DFT results

| Compound | Symmetry | Method | Shortest P–P bond length [Å] | Nearest-neighbour Cu–P distance [Å] | Nearest-neighbour Mg–P distance [Å] |
|---|---|---|---|---|---|
| Cu₃MgP₂ | C2/m | DFT-r2SCAN | 2.20 | 2.26 | 2.68 |